crystal  case  method  remark  result
atomic H coadsorbed with a pre-existing I adlayer (7.2 atoms nm⁻²) on Si-terminated CoSi2(111)  A = 1.12 nm²  rev-vdW-DF2  -  shortest H-Co distance (adsorbate H, surface Co) 1.64 angstrom; shortest H-Si distance (adsorbate H, surface Si) 1.70 angstrom
adsorbed H atom on the mixed Co–Si termination of CoSi(100) in the presence of preadsorbed O (7.7 atoms nm⁻²)  A = 1.17 nm²  rev-vdW-DF2  the surface itself rearranges; the layer rearranges into a lower form than its reference; an adsorbed state may be short-lived; the layer has a lower arrangement that the search missed  shortest H-Co distance (adsorbate H, surface Co) 1.58 angstrom; shortest H-Si distance (adsorbate H, surface Si) 1.79 angstrom
H2 adsorbed on the bare (0001) facet of Co  non-dissociative adsorption, θ = 1.19 nm⁻²  vdW-DF2  partly dissociated, with a bond stretched by over 18%; at best metastable, as a reacted form is lower in r2SCAN+rVV10  shortest adsorbate–surface H–Co distance 1.79 angstrom